Simulation summary

At the HSE06 with spin-orbit coupling level, ilmenite-type MgGeO<sub>3</sub> [R-3] shows an electron density-of-states effective mass on the n side of 0.37 m_0 and a calculated minimum direct gap minus fundamental gap of 0.13 eV.

At the r²SCAN level, a (100) slab of Ti<sub>6</sub>Ga<sub>2</sub>O (titanium gallium oxide) [Fm-3m] (remark: may be polar) shows a surface energy γ of 1.94 J m-2.

According to GGA-PBEsol, Sc3GaN2 [P63/mmc] has a resistivity ρ at 300 K of 30.0 micro-ohm cm.

At the HSE level, Ca2Ta2O7 [Fd-3m] shows a magnetization M of 0.00 μB/atom.

According to r²SCAN, beta1-AlCu<sub>3</sub> has an incompressibility of 152 GPa.

According to r²SCAN, Nb<sub>3</sub>Mo<sub>2</sub>Ru intermetallic [Cmmm] has a ΔH<sub>f</sub> of -0.23 eV per atom.

At the r²SCAN level, ThNi2B2 [I4/mmm] shows a magnetization M of 0.00 μB/atom.

At the r²SCAN+U level, Bi<sub>5</sub>Fe<sub>2</sub>O<sub>12</sub> (bismuth iron oxide) [C2/m] shows a shear modulus of elasticity of 47 GPa and a Young's modulus of 126 GPa.